Calculated properties

PBEsol predicts that the Pt_Ni defect in hexagonal NiFe [P63/mmc, hexagonal] (substituted fraction x = 1/18) has an a of 2.492 Å, a cell length c of 8.138 Å, an average bond length at the dopant site (12 nearest neighbors) of 2.535 Å and a per-atom volume change ΔV/V0 of 1.680 %.
r2SCAN predicts that the Te_P defect in trigonal BaAlP2O8 [P-3m1, trigonal] (16.7% Te doping) has an a of 4.979 Å, a cell length c of 7.476 Å, an average bond length at the dopant site (4 nearest neighbors) of 1.812 Å and a per-atom volume change ΔV/V0 of -1.039 %.
r2SCAN predicts that the Ga_Pt defect in orthorhombic SrPtZn [Pnma, orthorhombic] (substituted fraction x = 1/8) has an a of 7.465 Å, a unit-cell edge length b of 4.534 Å, a cell length c of 7.796 Å, an average bond length at the dopant site (4 nearest neighbors) of 2.731 Å and a per-atom volume change ΔV/V0 of 1.133 %.
r2SCAN gives Pd8AgGa2 [C2/m] an a of 13.74 Å, a unit-cell edge length b of 4.027 Å, a cell length c of 6.332 Å, a mass per unit volume of 11.07 g/cm^3, an average nearest-neighbor distance of 2.568 Å and a conventional-cell β of 109.9 °.